First-principles data

When Mo(C6H6) adsorbed on Mo(110) precovered with 4.5 CN per nm² (1.12 nm² cell) is calculated with r2SCAN+rVV10//rev-vdW-DF2 (remark: the same calculation in rev-vdW-DF2 missed its lab check on clean surfaces; the layer rearranges into a higher form than its reference, and a lower one may exist), the formation energy relative to Mo(s), CH4(g) and H2(g) is 5.35 eV.